formula & space group & system & theory & remark & result \\
\hline
Pb2VO2F5 & P-1 & - & PBEsol+DMFT & - & largest lasting moment of a d shell in the paramagnet 0.000 μB; largest instantaneous moment of a d shell 1.441 μB \\
Pt8Al & - & (100)-oriented slab, approximately 8 Å thick, {110} in cubic notation, with palladium replacing the outermost platinum & PBEsol+DMFT & - & largest lasting moment of a d shell in the paramagnet 0.067 μB; largest instantaneous moment of a d shell 0.735 μB; mass enhancement of the quasiparticles 1.039 \\
Fe16InGa & C2/m & - & PBEsol+DMFT & - & largest lasting moment of a d shell in the paramagnet 1.951 μB; largest instantaneous moment of a d shell 2.421 μB \\
Nb2MnSi2 & P4/mbm & - & PBEsol+DMFT & not the ground state & largest lasting moment of a d shell in the paramagnet 2.741 μB; largest instantaneous moment of a d shell 3.097 μB \\
CuZnF5 & C2/c & - & PBEsol+DMFT & not the ground state & largest lasting moment of a d shell in the paramagnet 1.826 μB; largest instantaneous moment of a d shell 1.867 μB \\
V2SnO6 & P-31m & - & PBEsol+DMFT & - & largest lasting moment of a d shell in the paramagnet 0.729 μB; largest instantaneous moment of a d shell 1.558 μB; mass enhancement of the quasiparticles 2.284 \\
BaSrNiO4 & Cmcm & - & PBEsol+DMFT & - & largest lasting moment of a d shell in the paramagnet 0.118 μB; largest instantaneous moment of a d shell 1.217 μB \\
LaMoO4 & C2/c & Cl substituting for O (4-fold site), 1 in 16 & PBEsol+DMFT & - & largest lasting moment of a d shell in the paramagnet 1.702 μB; largest instantaneous moment of a d shell 2.131 μB \\
inverse Heusler Fe2CoGe & - & Mn substitutional on Fe (MnFe) (next to 4 Co and 4 Fe), substituted fraction x = 1/16 & PBEsol+DMFT & - & largest lasting moment of a d shell in the paramagnet 3.313 μB; largest instantaneous moment of a d shell 3.517 μB \\
La6NiSn2(111) & Fm-3m & 5.9 Å slab & PBEsol+DMFT & - & largest lasting moment of a d shell in the paramagnet 0.106 μB; largest instantaneous moment of a d shell 1.057 μB; mass enhancement of the quasiparticles 1.036 \\
TaNb4VN6 & R3 & - & PBEsol+DMFT & - & largest lasting moment of a d shell in the paramagnet 0.139 μB; largest instantaneous moment of a d shell 1.671 μB \\
MgMnBr6 & P-1 & - & PBEsol+DMFT & - & largest lasting moment of a d shell in the paramagnet 3.437 μB; largest instantaneous moment of a d shell 3.635 μB \\
NdNi2P2 & I4/mmm & Ca substitutional on Nd (CaNd), substituted fraction x = 1/5 & PBEsol+DMFT & - & largest lasting moment of a d shell in the paramagnet 0.045 μB; largest instantaneous moment of a d shell 0.973 μB \\
Ta4Au & - & (001)-oriented slab, approximately 11 Å thick, {110} in cubic notation, with vanadium replacing the outermost tantalum & PBEsol+DMFT & - & largest lasting moment of a d shell in the paramagnet 1.039 μB; largest instantaneous moment of a d shell 2.201 μB; mass enhancement of the quasiparticles 1.797 \\
YRu2Zn2C & P4/mmm & In substituting for Zn, 25% In & PBEsol+DMFT & - & largest lasting moment of a d shell in the paramagnet 0.060 μB; largest instantaneous moment of a d shell 1.473 μB \\
Ti2CrTa3C6 & P-1 & - & PBEsol+DMFT & - & largest lasting moment of a d shell in the paramagnet 1.282 μB; largest instantaneous moment of a d shell 2.230 μB \\